Simulation summary

Calculations on SrPt(PO$_4$)$_2$ (C2/m) with r2SCAN+rVV10 yield a particle elongation (Gibbs–Wulff construction) of 1.26, a flatness of the Wulff construction of 1.061, a relative area of the most exposed facet family in the Wulff construction of 37 %, a weighted surface energy of the Wulff shape of 1.17 J m-2, an E$_{form}$ (5 nm NP) of -2.130 eV/atom and an equilibrium morphology sphericity of 0.91. Calculations on ferroelectric BaAl$_2$O$_4$ with derived from HSE06, and from the study of self-trapping (r2SCAN, with the carrier's self-interaction removed), with any spin-orbit correction yield a calculated bandgap with any SOC correction, minus the depth of the hole polaron level of 3.62 eV. Calculations on LiGeSbTe$_3$ (P3m1) with r2SCAN+rVV10 yield an enthalpy of formation of -0.34 eV/atom. With r2SCAN+U, we obtain for MgCdFe$_2$Ti$_2$(PO$_4$)$_6$ (R3) a magnetic moment of 0.00 μB per atom.